Calculated properties

| Compound | Space group | Case | Functional | Remark | Relaxed ΔW_sep per B atom (bulk-to-surface E_seg, negative if embrittling) [eV] | Relative change in relaxed work of separation with respect to the pure crystal [%] | Ideal work of separation to form two relaxed surfaces [J/m2] |
|---|---|---|---|---|---|---|---|
| TiN | No. 225 | cleavage along a (100) plane doped with B at N sites, 2.79 B per nm² or 1 per 4 primitive cells of the plane, neutral cell, cut between atomic planes 2.12 Å apart, with Ti and N outermost on both sides | r²SCAN | not checked against measurements | -0.03 | -0.4 | 2.95 |